Calculated properties

formula; symmetry; theory; remark; result; experiment
V2O5; C2; r2SCAN meta-GGA; -; total (electronic + ionic) dielectric constant 48.2; V2O5 (Pmmn): static permittivity 13.84
ZnSi3P2; No. 44; r2SCAN meta-GGA; -; V/N 19.2 A^3/atom; -
rubidium terbium fluoride Rb3TbF6; No. 14; HSE06 hybrid DFT; 4f levels left out; theoretical E_g (direct) 8.45 eV; -
YCuAs2; P4/nmm; r2SCAN+rVV10; -; "largest plasma energy ħω_p along any direction 6.63 eV; middle plasma frequency divided by the lowest 5.4"; -
Zn2Ir5GeB2; No. 47; r2SCAN meta-GGA; -; net magnetic moment μ 0.00 μ_B/atom; -
MoTl3O3F3; No. 146; DD-r2SCANH with spin-orbit coupling; -; DD-r2SCANH minimum direct gap minus fundamental gap 0.13 eV; -
antifluorite K2O; Fm-3m; HSE06 hybrid DFT; -; theoretical E_g (direct) 3.66 eV; -
Mo3Se2S4; No. 38; r2SCAN meta-GGA; -; V/N 22.3 A^3/atom; -
calcium aluminum sulfide CaAl2S4; No. 82; r2SCAN, of the electrons alone, at long wavelengths; -; "index of refraction 2.078; birefringence magnitude 0.049"; -
intermetallic ThPa3Co4Sn4; No. 189; r2SCAN meta-GGA; -; theoretical band gap 0.00 eV; -
magnesium iridium antimonide Mg4Ir7Sb6; No. 229; a learned potential, at 300 K with vibrations, on a structure that the potential relaxed and DFT didn't; -; volume at room temperature from a machine-learned potential including vibrational effects 18.09 A^3/atom; -
ZrS3C2N2; No. 12; r2SCAN+rVV10; -; "lowest optical phonon frequency 40 1/cm; highest Γ-point phonon frequency including LO–TO splitting 2192 1/cm; summed width of the hyperbolic frequency windows 367 1/cm; lowest IR-active phonon frequency 51 1/cm"; -